Calculated properties

| Crystal | Space group | System | Method | Remark | Result |
|---|---|---|---|---|---|
| Mo8Ni | I4/mmm | - | MACE-MPA-0 (machine-learned potential) | - | E_form 0.09 eV atom⁻¹ |
| YPb₂ | I4₁/amd | - | PBEsol | without LO-TO splitting | highest phonon wavenumber at q = 0 (without LO–TO splitting) 122 cm-1 |
| C14N2H6SeS | P1 | - | LDA | - | calculated smallest valence-to-conduction band gap at the same k-point 1.632 eV |
| C₃H₁₂GaN | R3m | 6 GPa | r2SCAN+D4 | doubtful | directionally averaged hole effective mass (harmonic mean) 1.067 m₀ |
| K₂CdSiS₄ | I4̄2m | with the lattice vectors of Ag₂CdSiS₄ | PBEsol | - | nearest-neighbor distance averaged over all atoms 2.240 Å; average nearest-neighbor distance at the 4-coordinate K site 2.625 Å |
| Lu₂NbVO₈ | C2 | - | r²SCAN | - | photon energy at which the absorption coefficient reaches 10 μm⁻¹ 3.484 eV; optical reflectance for 589 nm light 17.15 %; refractive index n (λ = 589 nm) 2.414; 589 nm extinction coefficient 0.000; refractive index n (λ = 193 nm) 2.302; 193 nm extinction coefficient 0.971 |
| In6O3N2 | C2/m | - | PBEsol | - | V/N 15.0 Å^3/atom |
| Zr3PtNiAgAl3 | P-62c | - | MACE-MPA-0 (machine-learned potential) | - | polycrystalline shear modulus in the Voigt-Reuss-Hill approximation 43.00 GPa; VRH Young's modulus 116.4 GPa; ω_max(Γ) of the simulation cell 324.1 cm-1; relative energy vs. P6̄ ordering 5.679 meV per atom; ν (Hill average) 0.354; vL (polycrystal) 5.030 km/s |
| La4Pd5In | P4/mmm | - | r²SCAN | - | V/N 23.3 Å^3/atom |
| ScInTe2 | R-3m | - | HISS | without LO-TO splitting | highest phonon wavenumber at q = 0 (without LO–TO splitting) 247 cm-1 |
| C₁₄H₈CuP₆O₂ | P1̄ | 3 GPa | r2SCAN+D3(BJ) | - | V/N 11.1 Å^3/atom |
| Pb₂IrO₄ | I4/mmm | - | PBEsol | - | E_form -0.84 eV atom⁻¹ |
| BaSrGe₄O₆ | Amm2 | - | PBEsol | - | calculated Eg 0.99 eV |
| CdHgZn₄Se₆ | P3m1 | - | HSE06 | - | V/N 25.2 Å^3/atom |
| Ti₄C₃Bi | R3̄m | - | PBEsol | - | V/N 12.8 Å^3/atom |
| RbCrSe₂ | R3̄m | parallel (FM) spin order | r²SCAN | - | largest atomic spin magnetic moment 2.960 Bohr magnetons |